DFT results

## Pb2FeTaO6 (space group P4/mmm, no. 123), under biaxial strain of -3.6% in the (110) plane, other dimensions fixed
DFT (r2SCAN) results
remark: not the ground state
magnetization M: 0.47 μB per atom